{"formula": "YP(100) on a BeTe(100) substrate", "xc": "r2SCAN+rVV10", "remark": "this method failed a lab check: work of separation", "work of separation [J/m²]": 1.22}
{"formula": "monolayer BN stacked on monolayer GaS", "xc": "r2SCAN+rVV10 with HSE06 band edges", "conduction band offset of BN with respect to GaS [eV]": 2.45}
{"formula": "MnAl2Si", "sg": "P42/mnm", "xc": "r²SCAN", "elastic shear modulus [GPa]": 90, "Young's modulus E [GPa]": 219}
{"formula": "AgAlTe2(110) on a TiO2(100) [P42/mnm] substrate", "xc": "r2SCAN+rVV10", "work of separation [J/m²]": 0.668, "shortest interatomic distance across the interface [angstrom]": 1.79, "interface dipole Δ [eV]": -0.0511}
{"formula": "AlSb(100) on a Cu2CdSiTe4(001) substrate", "xc": "r2SCAN+rVV10", "work of separation [J/m²]": 1.15, "shortest interatomic distance across the interface [angstrom]": 2.51, "interface dipole Δ [eV]": 1.20}
{"formula": "Im-3m Nb(110) on F-43m AlP(110)", "xc": "r2SCAN+rVV10", "shortest interatomic distance across the interface [angstrom]": 2.43, "interface dipole Δ [eV]": 0.190}
{"formula": "P63/mmc PtSn(10-11) on F-43m GaSb(100)", "xc": "r2SCAN+rVV10", "shortest interatomic distance across the interface [angstrom]": 2.47, "interface dipole Δ [eV]": 0.841}
{"formula": "monolayer MoTe2 stacked on monolayer HfS2", "xc": "r2SCAN+rVV10 with HSE06 band edges", "remark": "this method failed a lab check: barrier for holes", "valence band offset of HfS2 with respect to MoTe2 [eV]": -1.68}
{"formula": "ZrSi2(021)/Nd2O2Te(103)", "xc": "r2SCAN+rVV10 with HSE06 band edges", "remark": "this method failed a lab check: a barrier's change between two metals on one substrate; 4f levels left out", "electron barrier height [eV]": 1.02, "hole barrier height [eV]": 1.15}
{"formula": "Cu(111)/single-layer SnS contact", "xc": "r2SCAN+rVV10", "ideal work of separation (unrelaxed) [J/m²]": 1.03, "monolayer–substrate separation [angstrom]": 2.51, "contact work function [eV]": 4.99, "sheet-induced vacuum level shift [eV]": -0.868}
{"formula": "Mo(110) on SiO2(100) (rutile structure)", "xc": "r2SCAN+rVV10 with HSE06 band edges", "electron barrier height [eV]": 3.28, "measured": "Mo on SiO2 (amorphous): Schottky barrier for electrons 3.4 eV (film, 300 K, photoelectric threshold, metal into oxide, internal photoemission)"}
{"formula": "Pmn21 Te2SO7(010) on P4/nmm ThOTe(001)", "xc": "r2SCAN+rVV10", "work of separation [J/m²]": 0.138, "shortest interatomic distance across the interface [angstrom]": 3.03, "interface dipole Δ [eV]": -0.472}
{"formula": "P4/nmm PrOI(001) on C2/m Ga2O3(100)", "xc": "r2SCAN+rVV10", "work of separation [J/m²]": 0.294, "shortest interatomic distance across the interface [angstrom]": 3.27, "interface dipole Δ [eV]": -0.303}
{"formula": "BaZr0.5Ti0.5O3/Ba0.5Pb0.5Zr0.75Ti0.25O3 on BaZrO3(001)", "xc": "a dielectric-dependent hybrid + spin-orbit coupling", "remark": "this method failed a lab check: barrier for electrons", "conduction band offset of Ba0.5Pb0.5Zr0.75Ti0.25O3 with respect to BaZr0.5Ti0.5O3 [eV]": 0.115}
{"formula": "Hf3Sn–amorphous HfO2 interface", "xc": "r2SCAN with HSE06 band edges", "remark": "a learned potential made the glass; doubtful", "hole barrier height [eV]": 4.34}
{"formula": "Hf3Si2", "sg": "P4/mbm, no. 127", "xc": "r2SCAN, for its lowest face", "surface energy [J/m²]": 2.11, "workfunction ϕ [eV]": 3.85}
{"formula": "ThOSe(001) on a Li2PdO2(001) substrate", "xc": "r2SCAN+rVV10", "work of separation [J/m²]": 0.353, "shortest interatomic distance across the interface [angstrom]": 2.87, "interface dipole Δ [eV]": 0.659}
{"formula": "Cmce Ga(111) on P63/mmc Ru(10-11)", "xc": "r2SCAN+rVV10", "work of separation [J/m²]": 4.34, "shortest interatomic distance across the interface [angstrom]": 2.57, "CPD [eV]": -0.695}
{"formula": "KMgF3(100) on a BaSnO3(100) substrate", "xc": "r2SCAN+rVV10", "work of separation [J/m²]": 2.03, "shortest interatomic distance across the interface [angstrom]": 1.97, "interface dipole Δ [eV]": 0.876}
{"formula": "P4/mcc NbTe4(100) on P6422 TaSi2(10-10)", "xc": "r2SCAN+rVV10", "work of separation [J/m²]": 1.46, "shortest interatomic distance across the interface [angstrom]": 2.53, "CPD [eV]": 0.962}
{"formula": "Pm-3m KNiF3(100) on Pm-3m BaSnO3(100)", "xc": "r2SCAN+rVV10 with HSE06 band edges", "valence band offset of KNiF3 with respect to BaSnO3 [eV]": -1.44, "conduction band offset of KNiF3 with respect to BaSnO3 [eV]": 2.22}
{"formula": "Mn2Fe3Al4", "sg": "P-3m1, no. 164", "xc": "r²SCAN", "max. atomic moment [μB]": 3.29, "volume magnetization μ_0M [T]": 1.33, "abs(P(E_F)) [%]": 31, "E(lowest non-FM order) − E(FM) [meV per magnetic atom]": 73}
{"formula": "Ba2ZrS4(001) on a cubic C(100) substrate", "xc": "r2SCAN+rVV10 with HSE06 band edges", "valence band offset of Ba2ZrS4 with respect to C [eV]": -0.574, "conduction band offset of Ba2ZrS4 with respect to C [eV]": -4.52}
{"formula": "c-BN(110) on a HfO2(011) [Pbca] substrate, fit 2", "xc": "r2SCAN+rVV10", "work of separation [J/m²]": 1.24, "shortest interatomic distance across the interface [angstrom]": 1.46, "interface dipole Δ [eV]": 1.21}
{"formula": "CuIn3Sb2Te2", "sg": "P-4m2", "xc": "r²SCAN", "E_form [eV per atom]": -0.3}
{"formula": "Hf3SnO8", "sg": "P1, no. 1", "xc": "HSE", "calculated E_gap [eV]": 5.3}
{"formula": "monolayer PtSe2 stacked on monolayer ZrNI", "xc": "r2SCAN+rVV10", "E_b [meV/Å^2]": 14.5, "interlayer distance d [angstrom]": 3.64, "interface dipole Δ [eV]": 0.148}
{"formula": "HfN(100) on a Mg2NF(001) substrate", "xc": "r2SCAN+rVV10", "remark": "this method failed a lab check: work of separation", "work of separation [J/m²]": 0.858}
{"formula": "MgS0.875Se0.125/Zn0.5625Cd0.4375S interface, pseudomorphic on GaAs(001)", "xc": "HSE06 + spin-orbit coupling", "conduction band offset of Zn0.5625Cd0.4375S with respect to MgS0.875Se0.125 [eV]": -0.906, "valence band offset of MgS0.875Se0.125 with respect to Zn0.5625Cd0.4375S [eV]": -0.732, "calculated E_g(MgS0.875Se0.125) [eV]": 4.23, "calculated E_g(Zn0.5625Cd0.4375S) [eV]": 2.60}
{"formula": "PbWO4(101) (scheelite structure) covered by Mo(110)", "xc": "r2SCAN+rVV10", "remark": "this method failed a lab check: a work of adhesion's change between two substrates", "work of separation [J/m²]": 0.960, "W_adh (upper limit 2 × metal surface energy) [J/m²]": 0.960, "angle of contact [degrees]": 136}
{"formula": "TiN(100)/SiSe2(010)", "xc": "r2SCAN+rVV10 with HSE06 band edges", "remark": "this method failed a lab check: a barrier's change between two metals on one substrate", "electron barrier height [eV]": 0.319, "hole barrier height [eV]": 2.34}
{"formula": "SiSe2(110) on a Ge(100) substrate", "xc": "r2SCAN+rVV10", "work of separation [J/m²]": 0.304, "shortest interatomic distance across the interface [angstrom]": 2.76, "interface dipole Δ [eV]": -0.684}